formula	symmetry	system	theory	remark	result	experiment
MnGeSe4	C2/m	spins alternating (110) planes	DFT (LDA)	-	net magnetic moment μ 0.00 μB/atom	-
CuGaSeS	P-4	-	hybrid DFT (HSE06)	-	computed minimum vertical band gap 1.780 eV	CuGaSeS (I-42d): optical gap 1.92 eV (absorption)
Cu4Al	P213	+1% biaxial strain in the (001) plane	LAK	doubtful	D(E) averaged from about 0.4 eV below to about 0.4 eV above E_F 0.278 states/eV per atom	-
Hg3Zn3SeTe5	P3m1	-	PET-MAD-S 1.6 (machine-learned potential)	-	stiffness matrix element C44 15.36 GPa; Poisson's ratio (Hill) 0.325; v_L (polycrystal) 3.139 km s⁻¹; transverse wave speed c_T in a polycrystalline solid 1.600 km s⁻¹; Debye temperature from elastic constants 170.0 K	-
Sc4BiS3	I4/mmm	-1% uniaxial strain along [110]	DFT-PBEsol	-	volume per atom 19.5 Å^3/atom	-
Mo2RhNi8	C2/m	-	MACE-MPA-0 (machine-learned potential)	-	volume per atom 12.0 Å^3/atom	-
Hf2ZrS4Te2	P-3m1	-	DFT (LDA)	doubtful: it includes the strain energy of another functional's geometry	enthalpy of formation -1.46 eV/atom	-
Sr2RuCuZn6	C2/m	-	DFT-PBEsol	-	D(E) averaged from about 0.2 eV below to about 0.2 eV above E_F 0.489 states/eV per atom	-
SrNbNO2	Ima2	-	vdW-DF3-opt2	-	volume per atom 13.4 Å^3/atom	-
GaAlBP3	Cm	-	SevenNet-0 (machine-learned potential)	-	incompressibility 97 GPa	-
AgSnGaF6	P3	-1.5% biaxial strain in the (0001) plane	DFT (LDA)	-	computed minimum vertical band gap 3.627 eV	-
RbNiO6I	P312	at 4.5 GPa	hybrid DFT (HSE06)	-	computed minimum vertical band gap 3.327 eV; median optical excitation energy 6.862 eV	-